Calculated properties

| Compound | Space group | Case | Theory | Electronic density of states near the Fermi level (within about 0.4 eV) [states/eV per atom] | Spin polarization ratio near the Fermi energy [%] | net magnetic moment of the simulation cell (spin only) [Bohr magnetons] | Highest spin magnetic moment among all atomic sites [Bohr magnetons] |
|---|---|---|---|---|---|---|---|
| Ni₃Co₅Ir₂ | Cm | neutral Ir monovacancy (V_Ir) (next to 4 Co, 3 Ir and 5 Ni), 30-site supercell | PBEsol | 1.242 | -32.42 | 31.5 | 1.765 |